First-principles data

Compound, System, Method, Remark, Configuration coordinate displacement ΔQ for the -1/-2 transition [amu^½ Å], Largest atomic displacement between the -1 and -2 charge states [angstrom]
4H-carborundum, "O-vacancy pair (O_{i}–V_{Si}), at the k site of the Si sublattice, magnetization 1 μB (charge state -1) and 0 μB (charge state -2), metastable geometry in charge state -1", DD-r2SCAN, the same atoms are lower as another defect, 0.78, 0.07